Calculations on C$_{5}$Sn$_{4}$W (P3m1) with r2SCAN yield a density of 7.737 g/cm³, a mean distance to the nearest neighbour of 2.129 Å, a lattice constant a of 3.494 Å, a lattice constant c of 14.59 Å and a mean distance from the Sn site to its 4 nearest neighbours of 2.172 Å.
With r2SCAN, we obtain for IrNb$_{7}$ (R$\bar{3}$m) a density of 10.07 g/cm³, a mean distance to the nearest neighbour of 2.775 Å, a lattice constant a of 9.258 Å, a lattice constant c of 11.23 Å and a mean distance from the Ir site to its 14 nearest neighbours of 3.008 Å.
With r2SCAN, we obtain for double perovskite strontium aluminum tantalate (-2% uniaxial strain along [110]) a density of 6.792 g/cm³, a mean distance to the nearest neighbour of 2.069 Å, a shortest distance from Sr to its first shell of neighbours of 2.701 Å, a longest distance from Sr to its first shell of neighbours of 2.765 Å and a mean transverse strain of 0.487 %.
With PBEsol, we obtain for AlFe$_{3}$Ge$_{2}$ (P6/mmm) a density of 6.772 g/cm³, a mean distance to the nearest neighbour of 2.436 Å, a lattice constant a of 4.951 Å, a lattice constant c of 3.925 Å and a mean distance from the Al site to its 6 nearest neighbours of 2.475 Å.
Calculations on CoCuPd$_{2}$Sn$_{4}$ (P3m1) with r2SCAN yield a density of 8.926 g/cm³, a mean distance to the nearest neighbour of 2.608 Å, a lattice constant a of 4.051 Å, a lattice constant c of 10.61 Å and a mean distance from the Pd site to its 8 nearest neighbours of 2.734 Å.
With HSE06, we obtain for CsSnBiBr6 (P-31c) a density of 3.845 g/cm³, a mean distance to the nearest neighbour of 2.980 Å, a lattice constant a of 7.626 Å and a lattice constant c of 16.12 Å.
With r2SCAN, we obtain for Pd10AlGaAs2 (I4/mmm) a density of 10.12 g/cm³, a mean distance to the nearest neighbour of 2.571 Å, a lattice constant a of 5.594 Å, a lattice constant c of 13.75 Å and a mean distance from the Pd site to its first shell of neighbours of 2.752 Å.
With r2SCAN, we obtain for Co$_{2}$Se$_{3}$ (cobalt(III) selenide) (P2$_{1}$/m) a density of 6.809 g/cm³, a mean distance to the nearest neighbour of 2.347 Å, a lattice constant a of 6.134 Å, a lattice constant b of 3.495 Å, a lattice constant c of 8.287 Å and a β of the conventional cell of 103.1 °.
Calculations on Al$_{2}$S$_{3}$ (aluminum sulfide) (I4$_{1}$md) with HSE06 yield a density of 2.074 g/cm³, a mean distance to the nearest neighbour of 2.227 Å, a lattice constant a of 6.733 Å, a lattice constant c of 10.61 Å and a mean distance from the S site to its first shell of neighbours of 2.270 Å. In the lab, Al2S3 (β, P63mc) shows a density of 2.47 g/cm³.
Calculations on CoPd$_{3}$Sr$_{2}$Zn$_{4}$ (P$\bar{4}$m2) with PBEsol yield a density of 7.222 g/cm³, a mean distance to the nearest neighbour of 2.650 Å, a lattice constant a of 4.261 Å, a lattice constant c of 10.32 Å and a mean distance from the Zn site to its first shell of neighbours of 2.505 Å.
With PBEsol, we obtain for OSn$_{5}$Te$_{4}$ (R$\bar{3}$m) a density of 6.813 g/cm³, a mean distance to the nearest neighbour of 2.978 Å, a lattice constant a of 4.262 Å, a lattice constant c of 52.05 Å and a mean distance from the O site to its 6 nearest neighbours of 2.679 Å.
With r2SCAN, we obtain for AsGa$_{7}$Sb$_{6}$ (I$\bar{4}$m2) a density of 5.494 g/cm³, a mean distance to the nearest neighbour of 2.620 Å, a lattice constant a of 4.298 Å, a lattice constant c of 42.34 Å and a mean distance from the Ga site to its 4 nearest neighbours of 2.628 Å.